According to r²SCAN+rVV10, La8P3OS4 (R-3m) has a ratio of absorption cross-section to particle volume for a small sphere suspended in water at wavelengths of 400 to 700 nm of 11 μm²/μm³ and a ratio of absorption cross-section to particle volume for a small sphere suspended in water at wavelengths of 700 to 1350 nm of 30 μm²/μm³.